Simulation summary

Compound	Symmetry	Theory	Formation energy per atom [eV per atom]
BiCsP2O7	Cm, No. 8	DFT-r2SCAN	-2.20